{"compound": "Li₂ZnSiTe₄", "space_group": "I-4", "method": "r2SCAN+rVV10", "⟨q_Bader⟩(Li) [e]": 0.87, "⟨q_Bader⟩(Zn) [e]": 0.59, "⟨q_Bader⟩(Si) [e]": 0.97, "⟨q_Bader⟩(Te) [e]": -0.83}
{"compound": "Rb₂Mo₂O₅(C₂O₄)₂·2H₂O", "space_group": "P2₁/c", "method": "r2SCAN+U+rVV10", "⟨q_Bader⟩(Rb) [e]": 0.91, "⟨q_Bader⟩(Mo) [e]": 2.83, "⟨q_Bader⟩(H) [e]": 0.65, "⟨q_Bader⟩(C) [e]": 1.74, "⟨q_Bader⟩(O) [e]": -1.14}